* amorphous SiO2 with 4.1 Si-CH3 per nm², C atom (bonded to 3 H and O; C-O 1.43 Å; one of 2 alike) of intact adsorbed Hf(OMe)4, coverage 0.69 per nm²: r²SCAN ΔSCF on r²SCAN+rVV10 geometries (remark: its lab check passed, but had no case like this; one small patch, and a learned potential made the glass) C 1s XPS binding energy referred to the vacuum level of the surface before adsorption and calibrated to a single measured peak 291.60 eV